Formula  Space group  System  Theory  Remark  Surface energy [J/m2]
Cu2Ni3Ge2  R-3m  (10-11) surface, 10.1 Å film  optPBE-vdW  doubtful: it includes the strain energy of another functional's geometry  1.6
TaBa2O4  I4/mmm, No. 139  (001) surface, 13.3 Å thick film  HISS  doubtful: it includes the strain energy of another functional's geometry  0.3
Pt2FeTi  I4/mmm, No. 139  (100) surface, 7.7 Å thick film  DFT (r2SCAN)  doubtful  2.5
Al5V  P6322, No. 182  (10-10) surface, 8.4 Å thick film  DFT (r2SCAN)  -  1.7
AgHS  Ama2  (110) surface, 4.3 Å film  PET-MAD-S 1.6 (machine-learned potential)  doubtful  0.1
Sc3BC3  P4/mmm, No. 123  (110) surface, 11.7 Å thick film  DFT-PBEsol  -  1.3
Cu4Ni4Rh  I4/mmm, No. 139  (001) surface, 7.0 Å thick film  hybrid DFT (HSE06)  doubtful: it includes the strain energy of another functional's geometry  0.9
RhTaP  Pnma, No. 62  (010) surface, 5.6 Å thick film  rev-vdW-DF2  doubtful: it includes the strain energy of another functional's geometry  2.4
Mo3W2Ta3  Immm, No. 71  (100) surface, 8.0 Å thick film  DFT (r2SCAN)  -  3.7
In2Sr3As4  C2/m, No. 12  (110) surface, 12.1 Å thick film  HSE12s  doubtful: it includes the strain energy of another functional's geometry  0.6
Al6Ni3Co2Ru  P2/m, No. 10  (100) surface, 12.1 Å thick film  CHGNet 0.3.0 (machine-learned potential)  -  1.2
Cr2Y2CSi2  C2/m, No. 12  (100) surface, 8.5 Å thick film  DFT (r2SCAN)  -  2.0